gas-phase protonolysis TS for Al(CH3)2Cl + (CH3)2NNH2 → Al(CH3N(CH3)NH)(CH3)Cl + CH4, singlet pathway; ωB97X-D3(BJ); Al-C distance (breaking bond): 2.14 angstrom; breaking-bond Al-C MBO: 0.62; H-N distance (breaking bond): 1.35 angstrom; breaking-bond H-N MBO: 0.35; Al-N distance (forming bond): 1.90 angstrom; BO_Mayer(Al–N) of the forming bond: 0.73